Simulation summary

Compound	Method	Gravimetric heat capacity at constant volume (298 K) [kJ/(kg K)]
α-NaAlO₂	DFT (r2SCAN)	0.870